Computed values

[RPBE + defect scattering theory] dihafnium silicide [I4/mcm], N in an interstitial position (Nᵢ) (remark: not checked against measurements): orientationally averaged specific residual resistivity (dilute limit) = 61.7 μΩ cm per at.%
[PBE0-D3(BJ) on r²SCAN+rVV10 geometries] porous organosilica glass (SiCOH) with Me/Si = 2/3 (simulation cell: Si₂₇C₁₈O₄₅H₅₄), reaction Si-CH3 + NH3 → Si-NH2 + CH4 of one molecule with one Si-CH3 bond, for one representative 1.84 Å Si–C bond, attacked Si coordinated by 3 O and 1 C, leaving C by 3 H and 1 Si, at 111°, 111° and 112° to the breaking bond (remark: the glass is a bond-switching model): calculated HOMO–LUMO gap at Γ of the initial molecule-free cell = 7.70 eV, calculated cell bandgap at the Γ point with the molecule adjacent, prior to reaction = 6.81 eV, calculated band gap E_g at Γ for the transition structure = 5.54 eV, calculated zone-center band gap of the reacted supercell = 6.98 eV
[transition-state theory on rev-vdW-DF2//r²SCAN+rVV10] pristine Mo(110), reaction MoOCl4 → MoOCl3* + Cl* at a full inhibitor layer of butanethiol (bound by BuSH → C4H9S* + ½ H2; 5.9 per nm²), less one molecule per cell,, supercell area 1.54 nm², p_gas = 10 Pa (remark: not checked against measurements; an unconfirmed saddle; its electronic state is in doubt; the inhibitors move aside, over an unknown barrier; the product can fall back, so it assumes a further step that takes 1 s; with estimated vibrations): lg(r_net / s⁻¹) per site, competing pathways excluded, T = 250 °C = 0.2, lg(r_net / s⁻¹) per site, competing pathways excluded, T = 400 °C = 0.2, lg(r_net / s⁻¹) per site, competing pathways excluded, T = 550 °C = 0.1
[transition-state theory on PBEsol with r²SCAN+rVV10's prefactor] single Ir adatom at an Sb-substituted B-type step of Ir(111), with every second edge atom replaced by Sb (remark: the same calculation in r2SCAN+rVV10 missed its lab check on barriers; the adatom is metastable, as it's lower once it enters or rearranges the surface; the added element's arrangement is assumed): rate constant k(25 °C) per path for terrace hops = 5.4e+06 s⁻¹, rate constant k(100 °C) per path for terrace hops = 7.2e+07 s⁻¹, rate constant k(250 °C) per path for terrace hops = 1.4e+09 s⁻¹, rate constant k(400 °C) per path for terrace hops = 7.2e+09 s⁻¹
[DD-RSH-CAM] YAG (YAG) [Ia3̄d], substitutional S impurity at the O site (S_O) (remark: this charge state isn't settled): r_min(S–Al), charge state q = -1 = 2.11 Å, displacement of S from the lattice site in charge state -1 = 0.17 Å
[HSE06-D3(BJ)//r²SCAN+rVV10] GaN (0001̄) face covered with adsorbed hydrogen, reaction Mg(C5H5)2(g) + H* → MgC5H5* + C5H6(g) (exchange with a surface group; the molecule's C atom bonds to the surface group's H atom, and the rest of the molecule stays on the surface) at a surface N atom, three out of four top-layer atoms carry H, 1.05 nm² simulation cell (remark: not checked against measurements; a lower path may exist; includes a rearrangement after desorption): overall barrier height, largest energy difference between any state and a later, higher one, counting desorption = 1.58 eV
[rev-vdW-DF2] cyclic fragment cyclo[C(CH₂CH₃)(SiH₂)CHCHCHCH] on Ru/Si-terminated RuSi(110) with CsCl-type structure (remark: this method missed its lab check): formation energy relative to CH₄(g), SiH₄(g) and H₂(g) = 4.91 eV
[HISS] N_O in low-density a-InGaZnO₄ (5.53 g/cm³), O site, d(Zn–O) = 1.84, 1.87 Å and d(In–O) = 2.11 Å in the defect-free cell (remark: a learned potential made the glass; not checked against measurements, and a related check on crystals missed; one site in one model; may include the glass's own relaxation): (-/+) thermodynamic transition level below the conduction band edge = 1.09 eV, (-/+) thermodynamic transition level above the valence band edge = 2.46 eV
[DFT-PBEsol] tetragonal (P42/nmc) HfO2 with Gd on 6.25% of the cation sites and compensating vacancies on 1.56% of the O sites, clamped to the polar phase's (111) plane at 0% biaxial strain, in its own lowest orientation, one quasi-random Hf30Gd2O63 cell (remark: not checked against measurements; the tetragonal cell is distorted, and is tetragonal only on average): shortest lattice parameter of the pseudocubic cell = 5.079 Å, middle pseudocubic lattice parameter = 5.092 Å, max(a_pc, b_pc, c_pc) = 5.163 Å
[rev-vdW-DF2] cyclo[CCHCHCHCHCH] adsorbed on Si-terminated C49-TiSi2(021) (axes a < c < b): total net Bader charge summed over the adsorbate atoms = -0.71 e, change in work function due to adsorption of one adsorbate per 1.36 nm² = -0.54 eV, highest unscaled harmonic adsorbate frequency ω_max = 3097 1/cm
[PBEsol ΔSCF on r²SCAN+rVV10 geometries] Cl/Si(111) (1 ML, one Cl on each top Si), C atom (in CH3; bonded to 3 H, and to Si of the surface) of reacted AlMe3 (split into C2H6AlCl (with Cl from the slab, with no bond to the surface) and CH3 (on Si)), 0.87 nm⁻² coverage (remark: not checked against measurements; other products may be lower): C 1s core-electron binding energy shift (ΔCEBE) relative to C attached to 3 H and Al in an isolated Al(CH3)3 molecule = -0.38 eV
[ωB97M-V//r²SCAN+rVV10] NH₂/OH/NH-terminated amorphous Si₂N₂O (1.7, 3.4 and 3.4 groups/nm², respectively), reaction N-H* + GeCl4 → N-GeCl3* + HCl, lateral cell area: 1.18 nm² (remark: r2SCAN+rVV10 missed its lab check on barriers; includes a surface proton's move; its edge-sharing tetrahedra may be unusually reactive; one patch of a glass that a learned potential made; the slab has a lower form): activation barrier from the adsorbed state = 0.74 eV
[DFT-HSE06] CuAu-ordered AlAs₂Ga, substitutional Sb impurity at the Ga site (Sb_Ga), ordered alloy: upper limit of the stable charge-state range = 2 e, q_min (lowest stable charge state) = 0.00 e
[ωB97X-D3(BJ)] the transition state of the gas-phase reaction MoOCl4 + B(OH)(OSiH3)2 → MoO(OB(OSiH3)2)Cl3 + HCl, singlet path; second reactant: a molecular model of boron's hydroxyl; surface modeled: silica: length of the breaking Mo–Cl bond = 2.80 Å, Mo-Cl Mayer bond order (breaking bond) = 0.48, length of the breaking H–O bond = 1.25 Å, H-O Mayer bond order (breaking bond) = 0.33, interatomic distance R(Mo-O) of the incipient bond = 2.04 Å, BO_Mayer(Mo–O) of the forming bond = 0.55
[ωB97M-V//ωB97X-D3(BJ)] the gas-phase addition WOCl4 + SiH2Cl2 → W(SiH2ClO)Cl5: Eckart-barrier tunneling enhancement factor at the highest saddle point at 100 °C = 1, Eckart-barrier tunneling enhancement factor at the highest saddle point at 200 °C = 1, Eckart-barrier tunneling enhancement factor at the highest saddle point at 300 °C = 1, Eckart-barrier tunneling enhancement factor at the highest saddle point at 400 °C = 1
[PBE0-D3(BJ)] gaseous [InMe2(OtBu)]2: dipole moment = 0.15 D, highest occupied molecular orbital eigenvalue, ε_HOMO = -6.66 eV, calculated HOMO-LUMO separation = 6.21 eV, ZPE correction to the electronic energy = 1034.9 kJ/mol, S°(298 K) = 732 J/(mol K), harmonic frequency of the strongest IR band = 978 1/cm